First-principles data

wurtzite GaAs (P63mc) by DFT (PBE) -> mean electron mass 0.03 m_e; vs observed: GaAs (phase not stated): electron mass = 0.067 m_e (isotropic)
Co3NiB2 (Fmm2), +0.75% uniaxial strain along [010] by DFT (PBE) -> longest distance from Co to its first shell of neighbours 2.682 Å, mean transverse strain -0.253 %
Co₂Cu (No. 164), under biaxial strain of +1.5% in the (0001) plane by DFT (PBEsol) -> lattice constant a 2.502 Å, lattice constant c 6.056 Å, density 9.179 g/cm³, mean distance to the nearest neighbour 2.424 Å, shortest distance from Co to its first shell of neighbours 2.385 Å, longest distance from Co to its first shell of neighbours 2.532 Å
Lu2ScAlO6 (P-6m2) by DFT-LDA -> mean electron mass 0.81 m_e
NiAs2O6 (P-31m), -1% biaxial strain in the (0001) plane by PW91 -> net moment 0.2 μB/atom
Mn2Ir4HgGe (R-3m), -1.5% biaxial strain in the (0001) plane by r2SCAN meta-GGA -> net moment 1.0 μB/atom
SnSiO₄ (No. 65), shear strain of +4.5% between the [001] and [010] directions by DFT (PBEsol) -> static permittivity 13
HfTi₂Mo₃N₆ (No. 156), under biaxial strain of +1.6% in the (0001) plane by r2SCAN meta-GGA -> lattice constant a 2.956 Å, lattice constant c 16.55 Å, density 8.567 g/cm³, mean distance to the nearest neighbour 2.177 Å, shortest distance from Ti to its first shell of neighbours 2.122 Å, longest distance from Ti to its first shell of neighbours 2.154 Å
Mg₄AsBr₅ (No. 189), with the lattice vectors of Mg₄AsCl₅ by DFT (PBEsol) -> mean distance to the nearest neighbour 2.515 Å, mean distance from the Br site to its 3 nearest neighbours 2.576 Å
La₁₀Ge₃Si₃ (No. 189), with the lattice vectors of Y₁₀Ge₃Si₃ by DFT (PBE) -> mean distance to the nearest neighbour 2.945 Å, mean distance from the La site to its first shell of neighbours 3.249 Å
HfSnS₃Se (No. 8), under biaxial strain of +2% in the (001) plane by r2SCAN+rVV10 -> calculated smallest direct gap 0.733 eV
BaSn₃O₄ (No. 8) by SCAN -> calculated smallest direct gap 1.072 eV
CaAuGe (No. 189) by r2SCAN meta-GGA -> density 8.204 g/cm³, mean distance to the nearest neighbour 2.806 Å, lattice constant a 7.023 Å, lattice constant c 4.402 Å, mean distance from the Au site to its 12 nearest neighbours 3.083 Å
BiSbSTe₂, freestanding sheet, ε_biax = -0.5% in plane by revPBE -> energy relative to the unstrained cell 0.423 meV/atom, mean in-plane stress, positive in tension -0.427 N/m
CoPt₃Si₄ (No. 6) by r2SCAN meta-GGA -> calculated band gap 0.0 eV
CuPt-ordered GaAlAs2 (R3m) by r2SCAN meta-GGA -> lattice constant a 4.012 Å, lattice constant c 19.65 Å, density 4.485 g/cm³, mean distance to the nearest neighbour 2.455 Å, shortest distance from Ga to its first shell of neighbours 2.457 Å, longest distance from Ga to its first shell of neighbours 2.459 Å